Computed values

HSE06 predicts that an Au_Hf center in m-hafnium dioxide (charge 0, spin 1/2, about C1 symmetry, nucleus: O with 3 Hf at 2.07 to 2.15 Å, 2.7 Å from the atom with the most spin) (remark: this charge is never the stable one) has a ¹⁷O principal hyperfine coupling constant (smallest in magnitude) of 0.60 MHz, a ¹⁷O A-tensor eigenvalue of intermediate magnitude of 0.86 MHz, a ¹⁷O A-tensor eigenvalue of largest magnitude of -10.6 MHz and a core spin-polarisation contribution to A_iso(¹⁷O) of 2.94 MHz.
r2SCAN predicts that Mg_Al–N_O in rhombohedral lanthanum aluminum oxide (charge +3, C1 symmetry, local vibrational mode: the highest of 2 found about its light atoms, mainly a stretch of O-N) (remark: its lab check passed, but had no case like this; the defect has a further local mode, which wasn't calculated) has a change in harmonic vibrational frequency on ¹⁵N labelling of the ¹⁴N atom of the defect of -20.8 cm^-1 and a ¹⁶O → ¹⁸O isotope shift of the harmonic frequency for an O atom 1.34 Å from the defect N atom of -21.3 cm^-1.
HSE06 ΔSCF on r2SCAN+rVV10 geometries predicts that a surface Si atom (bonded to O and 2 Si, and to O of the adsorbate; 1.4 Å below the adsorbate-free surface's top heavy atom) beside reacted MeSO3H (split into CH4O2S (with no bond to the surface) and O (on Si)) on Si(100)-(2×1) with every dimer capped by one OH and one H, the OH groups aligned on one side of the row (at a coverage of 0.85/nm²) (remark: its lab check passed, but had no case like this; other products may be lower) has a Si 2p3/2 core-electron binding energy (CEBE) from the adsorbate-free substrate's vacuum level on a scale anchored to one measured line of 105.37 eV and a XPS chemical shift of Si 2p3/2 from the substrate component of 1.69 eV.
r2SCAN+rVV10 predicts that the etch step *Al + *OH + HBr(g) → *Al-Br + H2O(g) (HBr turning OH into H2O) on amorphous Al2O3 with 7.2 OH per nm² (1.11 nm² cell) (remark: one patch of a glass that a learned potential made; other bonds change too; the saddle covers only a later part of the step; the surface is metastable, as it has a lower form) has a qTS(Al) of the reacting atom (Bader) of 2.58 e, a qTS(O) of the reacting atom (Bader) of -1.37 e, a qTS(Br) of the reacting atom (Bader) of -0.78 e and a qTS(H) of the reacting atom (Bader) of 0.62 e.
RPBE gives Mo at the (10-12)[1-210] symmetric tilt grain boundary in hcp Ru (solute concentration per unit boundary area: 1.46 nm⁻²) (remark: the same calculation in r2SCAN missed its lab check) a most negative segregation energy among the sites, from the most stable site in bulk Ru (negative = attractive) of -0.23 eV.
optB88-vdW//r2SCAN+rVV10 gives the reaction Ru(chd)(CO)3 → Ru(chd)(CO)2* + CO* (Ru(chd)(CO)3 = tricarbonyl(1,3-cyclohexadiene)ruthenium) at a full inhibitor layer of pyridine (bound by pyridine → C5H4N* + ½ H2; 4.5 per nm²) on bare (100) face of TiN (simulation cell cross-section 1.78 nm²) (remark: not checked against measurements) a reaction energy with the products still adsorbed, referenced to the separated reactants of 0.84 eV.
rev-vdW-DF2 gives SiI3CH3 adsorbed on Si-terminated tetragonal WSi2(112) (remark: this method missed its lab check) an energy of adsorption (negative = exothermic) of -0.78 eV and an E_f (vs. CH4(g), SiH4(g), HI(g), H2(g)) of -2.73 eV.
PBEsol ΔSCF on r2SCAN+rVV10 geometries predicts that an I atom (bonded to 2 Zr of the surface) of reacted SiH2I2 (split into SiH2 (on O and Zr), I (on Zr) and I (with no bond to the surface)) on hydroxylated monoclinic ZrO2(-111), with 4.5 bridging OH per nm² (coverage 0.75 per nm²) (remark: its lab check passed, but had no case like this; other products may be lower) has an I 3d5/2 core-electron binding energy (CEBE) from the adsorbate-free substrate's vacuum level on a scale anchored to one measured line of 623.59 eV.
RPBE//rev-vdW-DF2 predicts that the reaction CH3NCH* → CH2NCH* + H* on Ir(111) has a reaction barrier measured from the adsorbed reactant of 1.06 eV.
HSE06 on r2SCAN geometries predicts that an In atom (with a share of the trapped electrons; neighbours O at 2.15, 2.17, 2.20 and 2.34 Å; nearest metal In at 2.85 Å; 2.62 Å from the defect) at interstitial H (charge -1; as a hydroxyl; nearest metals Ga at 2.4 Å, In at 2.6 Å, In at 2.6 Å, In at 2.6 Å and In at 2.9 Å) in a-InGaZnO (In:Ga:Zn = 2:2:1) (remark: such values missed their lab check, which had only other elements; a learned potential made the glass; it may ionize in a larger cell; metals trap two of the electrons, and in HSE06 such forms are almost never as stable as charge +1) has a ¹¹⁵In NQCC (C_Q) of 148 MHz and a ηQ of 0.27.
PBE0-D3(BJ)/SMD//B3LYP-D4 with no outer waters predicts that the aqueous conversion of [Ca(H2O)9]²⁺ (tricapped trigonal prismatic, singlet) to [Ca(H2O)7]²⁺ (pentagonal bipyramidal, singlet) (balanced with H2O(l)) (remark: not checked against measurements) has a standard free energy change ΔG° at 25 °C of -21.1 kJ mol⁻¹.
HSE06+rVV10 on r2SCAN+rVV10 geometries gives Sb single atom on defective free-standing 1H-MoSe2 monolayer with a four-atom vacancy (1 Mo + 3 neighbouring Se) cut from the upper side (remark: the same calculation in r2SCAN+rVV10 missed its lab check) a binding energy at the global-minimum site with respect to the free atom, positive if bound of 3.21 eV, an ETS (through-sheet penetration, free atom = 0) of -2.18 eV, an energy relative to an adatom on the pristine sheet at its deepest site of -2.86 eV and a saddle-point energy for permeation through the sheet, relative to an adatom on the pristine sheet of -1.84 eV.
r2SCAN+rVV10 gives the band of the umbrella of CH3 bonded to N (6 modes per cell) at the reacting site after the step Ge-H* + Hf(NMe2)4 → Ge-Hf(NMe2)3* + HNMe2 on Ge(100)-(2×1), with one H on each dimer atom (1.3 nm² cell) (remark: not checked against measurements; this method's intensities are noisy on Si and Ge, and weak ones by twofold or more; the product may have lower forms) a per-cell infrared absorption intensity for light polarized normal to the surface of 7.8 km/mol.
CCSD(T)//ωB97X-D3(BJ) gives the gas-phase dissociation ZrCp(OH) → ZrCp + OH (remark: not checked against measurements; a ground state's spin is unsure) a bond dissociation energy at 0 K of 5.80 eV.
r2SCAN-D4/SMD//B3LYP-D4 predicts that the aqueous reaction Si(OH)3-N(SiH3)2 + F⁻ (Si–N cleavage, SiN_x cluster model) (3 added explicit waters, c(etchant) = 1 mol/L, associative path instead of the lowest path located) (remark: this method missed its lab check; ωB97M-V's Si-N barriers are far below those from measured etch rates) has a largest free energy barrier at 25 °C measured from the reactants or any preceding minimum of 70.2 kJ mol⁻¹.
harmonic transition-state theory on RPBE//rev-vdW-DF2 predicts that *RhH(CO)2 + *H → *Rh(CO)2 + *H2 on Rh(111) (remark: the barrier may be too low, as DFT didn't follow the whole path) has a log10 of the forward rate constant in s⁻¹ at 200 °C, per site at unit coverages of 8.6, a log10 of the forward rate constant in s⁻¹ at 300 °C, per site at unit coverages of 9.9, a log10 of the forward rate constant in s⁻¹ at 400 °C, per site at unit coverages of 10.8 and a log10 of the backward rate constant in site⁻¹ s⁻¹ at 300 °C and unit coverages of 12.5.
r2SCAN on r2SCAN+rVV10 geometries predicts that a C atom (bonded to 4 C) of intact adsorbed tBuCOOH on pristine copper (111) substrate (at a coverage of 1.14/nm²) has a ground-state QTAIM charge of C of 0.10 e.
PBEsol ΔSCF on HSE06 geometries predicts that an O atom (bonded to 2 Si at 1.64 to 1.65 Å with an angle of 127°; 5.4 Å into the amorphous SiO2 from the interface) in a stack of SiO2 on 4H-SiC(1-100) (remark: atoms' shifts narrowly missed their lab check; one small model of the interface) has an EB − ⟨EB⟩ for O 1s (average taken inside the amorphous SiO2) of -0.05 eV, an initial-state O 1s core-level shift with respect to the average line position inside the a-SiO2 of -0.06 eV and an electronic relaxation contribution to the O 1s BE shift from the average over interior oxygen atoms of the amorphous SiO2 of 0.01 eV.
LAK on r2SCAN geometries predicts that an O atom (neighbours Ga at 1.96 Å (which has 5 O), In at 2.11 Å (6 O), In at 2.11 Å (6 O); 3.52 Å from the defect) at an O vacancy holding one H (charge -1; as H on metal; the missing O was bonded to 2 In and 1 Ga; nearest metals Ga at 1.5 Å, In at 2.0 Å, In at 2.4 Å, Ga at 3.0 Å and Ga at 3.4 Å) in amorphous In-Ga-O with In:Ga = 1:2 (remark: such values missed their lab check; a learned potential made the glass; metals trap two of the electrons, and in HSE06 such forms are almost never as stable as charge +1) has a ¹⁷O quadrupolar coupling constant C_Q of 4.29 MHz and a ηQ of 0.41.
HISS gives an O vacancy holding two H in amorphous In-Ga oxide (In:Ga = 2:1) (8 potential electron traps sampled, Fermi level at the conduction band bottom) (remark: a learned potential made the glass; not checked against measurements) a percentage of sites whose stable charge state is +2 of 100 %.
B2GP-PLYP-D3(BJ)//ωB97X-D3(BJ) predicts that the gas-phase dissociative ionization e⁻ + SiMe3(acac) → SiMe3⁺ + acac + 2 e⁻ (acac: acetylacetonato) (remark: not checked against measurements) has a thermochemical threshold at 0 K of 10.44 eV.
r2SCAN+rVV10//rev-vdW-DF2 predicts that Mo(CH2CHCH)Cp(CO)2 adsorbed on Mo(110) (remark: the same calculation in rev-vdW-DF2 missed its lab check) has an E_form using solid Mo and CH4, H2O and H2 gases as references of 8.01 eV.
transition-state theory on r2SCAN+rVV10 gives the reaction O-WF5* + GeH4 → O-WHF4* + GeH3F (ligand swap with a co-reactant; following O-H* + WF6 → O-WF5* + HF; the grafted W is bonded to one O of the surface) on alpha-cristobalite SiO2 (101) surface, single silanol coverage 4.9 /nm² (periodic surface cell, 1.63 nm²) (remark: not checked against measurements; the products lie above the transition state) a log10 of the reaction rate per free site in s⁻¹ from the gas at 1 Torr and 100 °C of -13.7, a log10 of the reaction rate per free site in s⁻¹ from the gas at 1 Torr and 200 °C of -10.4, a log10 of the reaction rate per free site in s⁻¹ from the gas at 1 Torr and 300 °C of -8.3, a log10 of the reaction rate per free site in s⁻¹ from the gas at 1 Torr and 400 °C of -6.8, a log10 of the surface reaction rate constant in s⁻¹, starting from the adsorbed state, at 100 °C of -7.3 and a log10 of the surface reaction rate constant in s⁻¹, starting from the adsorbed state, at 200 °C of -3.5.
ωB97M-V/C-PCM//B3LYP-D4 gives the aqueous cleavage of the Si-O bond of SiF-O at a corner of the cage Si4O6, whose other corners bear H (a cluster model of SiO2) by OH⁻ (3 additional explicit water molecules, 1 M etchant, associative mechanism) (remark: this method missed its lab check) a reactant-complex free energy at 25 °C, referenced to the free reactants of 41.2 kJ mol⁻¹, a Gibbs energy of activation for TS1 measured from the separated reactants (Si-O formation and H transfer, 25 °C) of 41.1 kJ mol⁻¹, a Gibbs free energy of the intermediate (adduct) relative to the separated reactants at 25 °C of -69.6 kJ mol⁻¹, a relative free energy of TS2 at 25 °C (Si-O cleavage, separated reactants taken as zero) of -61.3 kJ mol⁻¹ and a Gibbs energy ΔG of the post-reactive complex relative to the reactants at infinite separation (25 °C) of -126.2 kJ mol⁻¹.